Calculated properties

gallium nitride GaN, (In_Ga–Va_N) defect complex, net spin 1 μB at charge +2 and 0 μB at charge +1 / r2SCAN meta-GGA (remark: one charge would lose its carrier to a band; such barriers missed their lab check, and real ones can be far lower) / electron capture barrier Eb (classical, CCD, initial charge state q = +2) 1.29 eV / classical activation energy for hole capture at charge +1, from the CC diagram 0.44 eV
4H-CSi, (N_C–Hᵢ) defect complex, on the quasi-cubic site of C, net spin 0 μB at charge +2 and 1 μB at charge +1 / DD-r²SCAN (remark: a lower electronic state was found; it has rearranged away from the named sites; one charge is never the lowest (negative U); the pair isn't bound at some charges; one vibration describes it poorly; such barriers missed their lab check, and real ones can be far lower) / classical activation energy for hole capture at charge +1, from the CC diagram 0.16 eV
monoclinic HfO₂ (#14), Irᵢ defect, net spin 0 μB at charge +3 and 1 μB at charge +2 / HISS (remark: a lower electronic state was found; an unsure charge correction; the host also self-traps holes; such barriers missed their lab check, and real ones can be far lower) / classical activation energy for hole capture at charge +2, from the CC diagram 0.05 eV / nonradiative hole capture barrier in the Marcus approximation, charge state +2 before capture 0.00 eV
Si, Va_Si defect, net spin 1 μB at charge +1 and 0 μB at charge 0 / HSE06 hybrid DFT (remark: the spin is unsure; a lower electronic state was found; may be wrong, to judge by measurements; from an extrapolated curve; such barriers missed their lab check, and real ones can be far lower) / electron capture barrier Eb (classical, CCD, initial charge state q = +1) 0.21 eV / Marcus barrier for conduction-band electron capture by the +1 charge state 0.15 eV / classical activation energy for hole capture at charge 0, from the CC diagram 0.04 eV / nonradiative hole capture barrier in the Marcus approximation, charge state 0 before capture 0.05 eV
monoclinic ZrO2 (P21/c), Te on O's site, on the O site with 3 Zr neighbours at a mean 2.09 Å, net spin 1 μB at charge +1 and 0 μB at charge 0 / r2SCAN meta-GGA (remark: it has rearranged away from the named sites; one charge is never the lowest (negative U); the host also self-traps holes; from an extrapolated curve; such barriers missed their lab check, and real ones can be far lower) / classical activation energy for hole capture at charge 0, from the CC diagram 0.49 eV
β-N₄Si₃, Au_Si defect, net spin 1 μB at charge -2 and 0 μB at charge -3 / HSE06 hybrid DFT (remark: such barriers missed their lab check, and real ones can be far lower) / electron capture barrier Eb (classical, CCD, initial charge state q = -2) 1.78 eV / Marcus barrier for conduction-band electron capture by the -2 charge state 0.57 eV / nonradiative hole capture barrier in the Marcus approximation, charge state -3 before capture 1.62 eV
diamond (C), Ni_C defect, net spin 0 μB at charge +2 and 1 μB at charge +1 / DD-r²SCAN (remark: such barriers missed their lab check, and real ones can be far lower) / classical activation energy for hole capture at charge +1, from the CC diagram 0.01 eV / nonradiative hole capture barrier in the Marcus approximation, charge state +1 before capture 0.01 eV
sinoite (N₂OSi₂), Zn_Si defect, net spin 2 μB at charge 0 and 1 μB at charge -1, in a metastable form at charge -1 / DD-r²SCAN (remark: from an extrapolated curve; such barriers missed their lab check, and real ones can be far lower) / classical activation energy for hole capture at charge -1, from the CC diagram 0.41 eV
low quartz (O₂Si), Pt_Si defect, net spin 1 μB at charge +1 and 2 μB at charge 0 / DD-r²SCAN (remark: the spin is unsure; from an extrapolated curve; such barriers missed their lab check, and real ones can be far lower) / classical activation energy for hole capture at charge 0, from the CC diagram 0.65 eV
indium gallium zinc oxide InGaZnO₄ (#10), S_O defect, with its cations ordered, on the O site with 3 In + 1 Zn neighbours at a mean 2.12 Å, net spin 0 μB at charge +4 and 1 μB at charge +3 / r2SCAN meta-GGA (remark: it has rearranged away from the named sites; one charge is never the lowest (negative U); an unsure charge correction; one vibration describes it poorly; from an extrapolated curve; such barriers missed their lab check, and real ones can be far lower) / electron capture barrier Eb (classical, CCD, initial charge state q = +4) 0.17 eV / Marcus barrier for conduction-band electron capture by the +4 charge state 0.13 eV / nonradiative hole capture barrier in the Marcus approximation, charge state +3 before capture 0.17 eV
corundum (Al₂O₃), Sb_Al defect, net spin 1 μB at charge -3 and 0 μB at charge -4, in a metastable form at charge -4 / r2SCAN meta-GGA (remark: one charge is never the lowest (negative U); an unsure charge correction; one charge would lose its carrier to a band; such barriers missed their lab check, and real ones can be far lower) / electron capture barrier Eb (classical, CCD, initial charge state q = -3) 0.43 eV / Marcus barrier for conduction-band electron capture by the -3 charge state 0.41 eV
wurtzite AlN (P63mc), N on Al's site, net spin 0 μB at charge 0 and 1 μB at charge -1, in a metastable form at charge 0 / r2SCAN meta-GGA (remark: a lower electronic state was found; such barriers missed their lab check, and real ones can be far lower) / electron capture barrier Eb (classical, CCD, initial charge state q = 0) 1.50 eV / Marcus barrier for conduction-band electron capture by the 0 charge state 1.11 eV / nonradiative hole capture barrier in the Marcus approximation, charge state -1 before capture 0.31 eV